Calculated properties

KMo2(PO4)3 in P212121, No. 19 by r2SCAN+U -> elastic shear modulus 50 GPa, Young's modulus 129 GPa
Cu3As in P63/mmc, (10-10) surface by RPBE (remark: on (10−10), next to As and Cu, at a higher saddle than the lowest, with the bond at 1.72 Å) -> transition-state energy E_TS for dissociative adsorption of O2 with the RPBE functional 0.33 eV
MgS2O7 in P-1 by NEVPT2 -> E(³T_2) of Ni²⁺ 0.87 eV, position of the ³A_2(³F) → ³T_1(³F) band of Ni²⁺ 1.50 eV, Ni²⁺ ³A_2 → ³T_1(P) transition energy 3.17 eV
Ba16CuV7F48 in P-1 by r2SCAN+U -> formation enthalpy -3.72 eV atom⁻¹